Task: estimate the WC result for Sr2SnNbO6 [P4/mmm] (remark: doubtful: it includes the strain energy of another functional's geometry).
Answer: energy of formation -2.5 eV per atom

Q: What does DFT-PBE give for Co2PtRuSi4 [Pm] (remark: doubtful: it includes the strain energy of another functional's geometry)?
A: The energy of formation is -0.6 eV per atom.

Q: What does PET-OMAD-S+D3(BJ) (machine-learned potential) give for CdSnS2 [R3m]?
A: The energy of formation is -0.4 eV per atom.

Task: estimate the DFT-r2SCAN result for stishovite (SiO2).
Answer: energy of formation -2.9 eV per atom
Experiment gives it a formation enthalpy of -874.4 kJ/mol (stishovite, 298 K).

Q: What does DFT-PBE give for Pt2PdNiSi4 [Pm] (remark: doubtful: it includes the strain energy of another functional's geometry)?
A: The energy of formation is -0.6 eV per atom.

Q: What does DFT-PBEsol give for Cu2MnPtS4 [I-42m]?
A: The energy of formation is -0.3 eV per atom.

Task: estimate the DFT (LDA) result for VTaCSi [R3m].
Answer: energy of formation -0.4 eV per atom

Task: estimate the SevenNet-l3i5 (machine-learned potential) result for Li4TiS3O [Cmc21].
Answer: energy of formation -1.5 eV per atom